First-principles data

| formula | space group | system | theory | remark | result |
|---|---|---|---|---|---|
| Ba3NF3 | P21/m | interstitial N | r2SCAN with HSE06 band edges | - | zero phonon line (hole capture at charge 0) 1.20 eV; relaxation energy (hole capture at charge 0) 0.90 eV; mean phonon energy (hole capture at charge 0) 64 meV; lower bound on the Huang Rhys factor (hole capture at charge 0) 14.0; classical barrier to nonradiative capture (hole capture at charge 0) 0.02 eV |
| lanthanum metaborate | C2/c, no. 15 | point defect La_{i} | DFT-HSE06 | - | transition level above valence band (+3/+2) 4.35 eV; transition level below conduction band (+3/+2) 3.05 eV; transition level above valence band (0/-1) 6.07 eV; transition level below conduction band (0/-1) 1.32 eV |
| Lu4Hf3O12 | P-1, no. 2 | point defect Lu_{i} | r2SCAN with HSE06 band edges | further charges may be stable | emission width at 300 K (hole capture at charge +2) 0.57 eV |
| SrSnV2O8 | C2/c, no. 15 | point defect Mo_{V} | r2SCAN with HSE06 band edges | - | emission width at 300 K (hole capture at charge 0) 0.59 eV |
| chernovite-(Y) (yttrium arsenate) | - | (101)-oriented surface, top layer Y, then 2 O | DFT-r2SCAN | - | surface energy 1.16 J/m² |
| Zn4V2O9 | P21, no. 4 | point defect Va_{O}[0], 2a position, fractional coordinates 0.22, 0.54, 0.23, oxygen-rich environment | DFT-r2SCAN | - | formation energy 3.88 eV |
| Cd2TeS | I-42d, no. 122 | (001)-oriented surface, top layer a half layer of Cd, then TeS | r2SCAN+rVV10 | - | surface energy 0.54 J/m² |
| calcium oxide | - | point defect La_{Ca} | r2SCAN with HSE06 band edges | further charges may be stable | transition level above valence band (+1/0) 5.27 eV; transition level below conduction band (+1/0) 0.04 eV |
| Zr2Ni7 | C2/m | (110) surface, ending in Ni over 2 Ni | DFT-r2SCAN | - | work function 4.82 eV |
| lead zirconate | Cm, no. 8 | (010)-oriented surface, top layer O, then O and 2 Zr, from the bulk band edges | DFT-HSE06 | - | electron affinity 2.38 eV |
| Mg2VRh5B2 | P4/mbm | (310) surface, ending in Mg over Mg and B | DFT-r2SCAN | - | work function 4.45 eV |
| Y7ScO12 | C2/c, no. 15 | oxygen vacancy hopping, ion charge: -2, path: the easiest | HSE06 on a learned potential's paths | - | migration barrier 1.02 eV |
| Fe0.75V0.25 | Im-3m, no. 229 | randomly substituted solid solution | DFT-r2SCAN | - | mixing energy -60.6 meV/atom; interaction parameter -0.323 eV per shared site; net spin moment 1.42 μB/atom; density 7.55 g/cm³; volume above Vegard's law -1.0 % |
| P2S7 | P21/c, no. 14 | (100)-oriented surface, top layer S, then S, from the bulk band edges | r2SCAN+rVV10 | - | ionization energy 6.55 eV |
| Y3BiO3 | C2/m, no. 12 | point defect Cr_{Y}, lattice site 4i, frac. coords [0.13, 0, 0.9] | r2SCAN with HSE06 band edges | further charges may be stable | zero phonon line (electron capture at charge -1) 0.45 eV; relaxation energy (electron capture at charge -1) 0.35 eV; mean phonon energy (electron capture at charge -1) 16 meV; lower bound on the Huang Rhys factor (electron capture at charge -1) 21.9; classical barrier to nonradiative capture (electron capture at charge -1) 0.01 eV |
| BaBi2O4 | C2/m, no. 12 | point defect Sn_{Bi}, lattice site 4i, frac. coords [0.43, 0, 0.74] | r2SCAN+rVV10 with HSE06 band edges | - | emission width at 300 K (hole capture at charge -1) 0.51 eV |
| In6TeO12 | R-3, no. 148 | point defect N_{O}, 18f (0.03, 0.18, 0.88) | r2SCAN with HSE06 band edges | - | unpaired electrons (charge +1) 2; unpaired electrons (charge 0) 1; unpaired electrons (charge -1) 0.00 |
| Tl2CoBr2F2 | C2/m, no. 12 | - | r2SCAN+U+rVV10 | - | exfoliation energy 21.2 meV/Å²; exfoliation energy 74 meV/atom; layer ionisation energy 5.97 eV |
| C17H16N2 | P-1, no. 2 | point defect Va_{C}, lattice site 2i, frac. coords [0.15, 0.85, 0.67] | DFT-HSE06 | - | transition level above valence band (0/-1) 3.41 eV; transition level below conduction band (0/-1) 0.17 eV |
| NdPtGa | Pnma, no. 62 | (001)-oriented surface, top layer Ga, then Pt | DFT-r2SCAN | - | tensile surface stress averaged over directions 0.8 N/m |
| SnGeTe2 | R-3m, no. 166 | (0001)-oriented surface, top layer a half layer of Sn, then Te, from the bulk band edges | r2SCAN+rVV10 | - | electron affinity 3.81 eV |
| antimony trisulfide | P-1, no. 2 | point defect P_{S}, lattice site 2i, frac. coords [0.28, 0.43, 0.61] | r2SCAN+rVV10 with HSE06 band edges | - | transition level above valence band (+1/-1) 1.09 eV; transition level below conduction band (+1/-1) 1.35 eV |
| SrLaMgTaO6 | Pc, no. 7 | point defect Al_{Mg} | DD-RSH-CAM | further charges may be stable | transition level above valence band (+1/0) 6.07 eV; transition level below conduction band (+1/0) 1.12 eV |
| columbite-type tin dioxide | - | point defect C_{O} | r2SCAN with HSE06 band edges | further charges may be stable | transition level above valence band (+4/+2) 1.99 eV; transition level below conduction band (+4/+2) 1.14 eV; transition level above valence band (+2/+1) 2.16 eV; transition level below conduction band (+2/+1) 0.97 eV; transition level above valence band (+1/0) 2.77 eV; transition level below conduction band (+1/0) 0.37 eV |